amorphous SiO₂ with 4.1 OH per 100 Å² of surface, reaction O-H* + MoO2Cl2 → O-MoO2Cl* + HCl at a full inhibitor layer of 1,2,4-triazole (bound by triazole + OH* → C2H2N3* + H2O; 3.4 per nm²), 1.45 nm² surface unit cell, gas-phase pressure of 10 Pa by transition-state theory on rev-vdW-DF2//r2SCAN+rVV10 (remark: not checked against measurements; one patch of a glass that a learned potential made; the slab has a lower form; with estimated vibrations) → log10 of the net rate per site in s⁻¹, ignoring competing reactions (250 °C) -16.2, log10 of the net rate per site in s⁻¹, ignoring competing reactions (400 °C) -12.7, log10 of the net rate per site in s⁻¹, ignoring competing reactions (550 °C) -10.4